amorphous Al2O3 with 7.2×10¹⁴ OH/cm², reaction O-H* + AlMe2(OiPr) → O-AlMe(OiPr)* + CH4 (AlMe2(OiPr) = isopropoxodimethylaluminium), cell footprint 1.11 nm²; r²SCAN+rVV10 (remark: one patch of a glass that a learned potential made; the slab has a lower form); interatomic distance across the newly formed Al–O bond in the relaxed product 1.85 Å